{"compound": "MgO", "space_group": "Fm-3m", "system": "Pt on Mg's site, with the pure elements as reservoirs", "method": "HSE06", "remark": "a hybrid suits this metal reservoir poorly; not checked against measurements", "formation energy with Fermi level at valence band top (charge -2) [eV]": 17.59}
{"compound": "Si0.5Ge0.5(100) with coadsorbed OH (on every dimer Si) and H (on every dimer Ge) in an alternating-side pattern along the row", "system": "etch step (*Ge)2(*GeH)Si(OH) + HCl(g) → (*Ge)2(*GeH)SiCl + H2O(g) (HCl replacing OH), at the Si that starts bonded to O at 1.66, Ge at 2.39, Ge at 2.39 and Ge at 2.46 Å, whose 1.66 Å bond breaks, 1.22 nm² cell", "method": "HSE06-D3(BJ)//r²SCAN+rVV10", "remark": "its k-points omit Γ, so the gap may be too wide; one random arrangement of the alloy", "calculated gap of the thin slab with its surface states (before the step) [eV]": 1.89, "highest occupied level of the slab (before the step, relative to vacuum) [eV]": -4.99, "lowest unoccupied level of the slab (before the step, relative to vacuum) [eV]": -3.10, "calculated gap of the thin slab with its surface states (at the transition state) [eV]": 1.90, "calculated gap of the thin slab with its surface states (after the step, with any gaseous product gone) [eV]": 1.91, "highest occupied level of the slab (after the step, with any gaseous product gone, relative to vacuum) [eV]": -5.16}